Computed values

Q: What does PBEsol ΔSCF on r2SCAN+rVV10 geometries give for a C atom (in C6H18ClSb2Si2; bonded to 3 H and Si; one of 6 alike) of the adsorbed product of the step O-SbCl2* + Sb(SiMe3)3 → O-SbCl(Sb(SiMe3)2)* + SiMe3Cl (earlier: SbCl3 binds at O-H and loses Cl as HCl) on hydroxylated α-cristobalite SiO2(101) (single silanols, 4.9 OH/nm²) (at a coverage of 0.61/nm²) (remark: not checked against measurements; the product may have lower forms; less sure, as electrons probably drifted into a level that the hole pulls down)?
A: The core-level C 1s binding-energy shift (relative to C bonded to 3 H and Si in gaseous Sb(SiMe3)3) is 0.00 eV.

Task: estimate the r2SCAN ΔSCF on r2SCAN+rVV10 geometries result for a C atom (bonded to 3 H and In, and to Zr of the surface) of intact adsorbed InMe3 on hydroxylated monoclinic ZrO2(-111), with 4.5 bridging OH per nm² (coverage 0.75 per nm²) (remark: not checked against measurements; a bond of the surface opens).
Answer: C 1s binding energy shift with respect to C bound to 3 H and one In in gaseous trimethylindium -1.26 eV, initial-state effect on the C 1s CLBE shift, referenced to C bonded to 3 H and In in InMe3 vapor 0.07 eV and screening contribution to the C 1s binding-energy shift relative to C bonded to 3 H and In in trimethylindium vapour -1.33 eV

Task: estimate the HSE06 ΔSCF on r2SCAN+rVV10 geometries result for a C atom (bonded to 2 H, O and C; C-O 1.40 Å, C-C 1.52 Å) of intact adsorbed Ti(OEt)4 on hydroxylated (0001) surface of α-Al2O3 with a bridging OH density of 15.3 nm⁻² (at a coverage of 0.73/nm²) (remark: not checked against measurements).
Answer: core-level C 1s binding-energy shift (relative to C bonded to 2 H, O and C in gaseous Ti(OEt)4) -0.23 eV

Task: estimate the HSE06 ΔSCF on r2SCAN+rVV10 geometries result for a C atom (in C8H12Pt; bonded to 3 C) of reacted Pt(MeCp)Me3 (split into C9H15Pt (on N and Si) and H (on N)) on adsorbate-free β-Si3N4(0001) (at a coverage of 0.67/nm²) (remark: not checked against measurements; the surface is metastable, as it has a lower form; other products may be lower; less sure, as electrons probably drifted into a level that the hole pulls down).
Answer: core-level C 1s binding-energy shift (relative to C bonded to 3 C and Pt in gaseous Pt(MeCp)Me3) 0.07 eV

Q: What does PBEsol ΔSCF on r2SCAN+rVV10 geometries give for a C atom (bonded to 3 H and C; one of 2 alike) of intact adsorbed iPrOH on (0001) face of ruthenium with 25% of its hcp hollows filled by oxygen in a 2×2 superstructure (at a coverage of 0.99/nm²) (remark: not checked against measurements; the hole is probably overscreened in this small cell)?
A: The core-level C 1s binding-energy shift (relative to C bonded to 3 H and C in gaseous iPrOH, a mean over 2 such atoms, after adding the adsorbate-free surface's work function) is -0.31 eV.

Task: estimate the r2SCAN ΔSCF on r2SCAN+rVV10 geometries result for a C atom (bonded to 3 H and Al; one of 2 alike) of intact adsorbed AlMe2(OiPr) on NH2/H-terminated Si(100)-(2×1) (one of each per dimer, all NH2 on the same side of the dimer row) (at a coverage of 0.85/nm²) (remark: not checked against measurements).
Answer: shift in C 1s binding energy from that of C bonded to 3 H and Al in dimethylaluminum isopropoxide (DMAI) vapor -2.23 eV, initial-state part of the C 1s shift (relative to C bonded to 3 H and Al in gaseous AlMe2(OiPr)) -1.12 eV and final-state effect on the C 1s BE shift relative to C bonded to 3 H and Al in gaseous AlMe2(OiPr) -1.11 eV

Q: What does r2SCAN ΔSCF on r2SCAN+rVV10 geometries give for a C atom (in C5HF6O2, which has no bond to the surface; bonded to 3 F and C; one of 2 alike) of reacted hexafluoroacetylacetone (enol) (split into C5HF6O2 (with no bond to the surface) and H (on N)) on GaN(0001) slab with a mixed top termination of 75% Ga–NH2 and 25% Ga–NH3 (at a coverage of 0.95/nm²) (remark: not checked against measurements; the slab has an unscreened polarization field; other products may be lower)?
A: The C 1s binding energy shift referenced to gas-phase 1,1,1,5,5,5-hexafluoro-2,4-pentanedione (C bonded to 3 F and C), mean over 2 such atoms is -2.90 eV, the initial-state part of the C 1s shift (relative to C bonded to 3 F and C in gaseous Hhfac, a mean over 2 such atoms) is -1.81 eV and the final-state (screening) part of the C 1s shift (relative to C bonded to 3 F and C in gaseous Hhfac, a mean over 2 such atoms) is -1.09 eV.